Computed values

Formula, Symmetry, System, Method, Result
CuAlxGa1−xSe2 (x = 0.125), "I-42d, No. 122", random solid solution, DFT-HSE06, calculated band gap with SOC 1.41 eV; calculated band gap bowing parameter 0.25 eV
Pb0.756Mg0.244Se, Fm-3m, random alloy, DFT-HSE06, calculated band gap with SOC 0.97 eV
Ba4Nb1.25Ta0.75O9, "P63/m, No. 176", random solid solution, DFT-HSE06, calculated band gap with SOC 5.27 eV; calculated band gap bowing parameter 0.23 eV
CdS1−xTex (x = 0.625), "P63mc, No. 186", random solid solution, DFT-HSE06, calculated band gap with SOC 1.30 eV; calculated band gap bowing parameter 1.44 eV; E_g bowing b including spin-orbit effects 1.61 eV
CuBS₀.₅Se₁.₅, "I4̄2d, no. 122", randomly mixed alloy, DFT-HSE06, calculated band gap with SOC 2.37 eV; calculated band gap bowing parameter 0.50 eV
Ti0.75Sn0.25S2, Fd-3m, random alloy, DFT-HSE06, calculated band gap with SOC 0.93 eV
CuxAg1−xGaS2 (x = 0.25), "I-42d, No. 122", random solid solution, DFT-HSE06, calculated band gap with SOC 2.10 eV; calculated band gap bowing parameter 0.60 eV
MgxZn1−xSiP2 (x = 0.25), "I-42d, No. 122", random solid solution, DFT-HSE06, calculated band gap with SOC 2.00 eV; calculated band gap bowing parameter -0.08 eV
As2Te2.222Se0.778, "C2/m, No. 12", random solid solution, DFT-HSE06, calculated band gap with SOC 0.75 eV; calculated direct band gap 0.93 eV; calculated band gap bowing parameter 0.26 eV
BaZr0.905Ti0.095O3, Pm-3m, random alloy, DFT-HSE06, calculated band gap with SOC 4.36 eV; calculated direct band gap 4.64 eV; calculated band gap bowing parameter 2.03 eV
Sc2Te0.75S2.25, Fddd, random alloy, DFT-HSE06, calculated band gap with SOC 1.04 eV; calculated direct band gap 1.23 eV; calculated band gap bowing parameter 2.08 eV; E_g bowing b including spin-orbit effects 2.40 eV
Cu2ZnSi0.5Ge0.5S4, "Pmn21, No. 31", random solid solution, DFT-HSE06, calculated band gap with SOC 2.09 eV; calculated band gap bowing parameter 0.52 eV
ScxY1−xVO4 (x = 0.75), "I41/amd, No. 141", random solid solution, DFT-HSE06, calculated band gap with SOC 4.22 eV; calculated band gap bowing parameter 0.16 eV
AgAlTeS, "I-42d, No. 122", random solid solution, DFT-HSE06, calculated band gap with SOC 1.92 eV
Sc2S0.35Se2.65, "Fddd, No. 70", random solid solution, DFT-HSE06, calculated band gap with SOC 1.37 eV; calculated direct band gap 1.51 eV; calculated band gap bowing parameter 0.21 eV
Cu2Zn0.375Mg0.625SiS4, "Pmn21, No. 31", random solid solution, DFT-HSE06, calculated band gap with SOC 2.83 eV; calculated band gap bowing parameter 0.35 eV
CuxAg1−xGaS2 (x = 0.75), "I-42d, No. 122", random solid solution, DFT-HSE06, calculated band gap with SOC 2.08 eV; calculated band gap bowing parameter 0.45 eV
Bi5Cu4S10, "C2/m, No. 12", -, DFT-r2SCAN, calculated band gap with SOC 0.00 eV
Sc2Te1.875S1.125, "Fddd, No. 70", random solid solution, DFT-HSE06, calculated band gap with SOC 0.61 eV; calculated band gap bowing parameter 1.19 eV; E_g bowing b including spin-orbit effects 1.27 eV
YVxP1−xO4 (x = 0.75), "I41/amd, No. 141", random solid solution, DFT-HSE06, calculated band gap with SOC 4.60 eV; calculated band gap bowing parameter 4.13 eV
(TaxV1−x)2O5 (x = 0.25), "C2/c, No. 15", random solid solution, DFT-HSE06, calculated band gap with SOC 2.88 eV; calculated direct band gap 3.11 eV; calculated band gap bowing parameter 1.60 eV
Zn(GaxRh1−x)2O4 (x = 0.75), "Fd-3m, No. 227", random solid solution, DFT-HSE06, calculated band gap with SOC 3.27 eV
YV0.25As0.75O4, I41/amd, random alloy, DFT-HSE06, calculated band gap with SOC 5.24 eV
CuScxGa1−xO2 (x = 0.233), "R-3m, No. 166", random solid solution, DFT-HSE06, calculated band gap with SOC 2.71 eV; calculated minimum direct band gap over the sampled k-points 3.88 eV; calculated band gap bowing parameter 0.76 eV
Gd2BiO2, "I4/mmm, No. 139", -, DFT-r2SCAN, calculated band gap with SOC 0.00 eV
LaxY1−xScO3 (x = 0.5), "Pnma, No. 62", random solid solution, DFT-HSE06, calculated band gap with SOC 6.00 eV; calculated band gap bowing parameter 0.30 eV
HfZrBi4, "P2/m, No. 10", -, r²SCAN+rVV10, calculated band gap with SOC 0.00 eV
GaxAl1−xSb (x = 0.378), "F-43m, No. 216", random solid solution, DFT-HSE06, calculated band gap with SOC 1.31 eV; calculated direct band gap 1.64 eV; calculated band gap bowing parameter 0.39 eV
Cu2ZnSiSe2S2, "Pmn21, No. 31", random solid solution, DFT-HSE06, calculated band gap with SOC 2.14 eV; calculated band gap bowing parameter 0.12 eV
Cu2ZnSn0.875Ge0.125S4, "Pmn21, No. 31", random solid solution, DFT-HSE06, calculated band gap with SOC 1.28 eV; calculated band gap bowing parameter 0.11 eV
Cd0.25Mg0.75Se, P63mc, random alloy, DFT-HSE06, calculated band gap with SOC 2.93 eV; calculated band gap bowing parameter 0.65 eV
ZrxSn1−xO2 (x = 0.875), "P21/c, No. 14", random solid solution, DFT-HSE06, calculated band gap with SOC 5.08 eV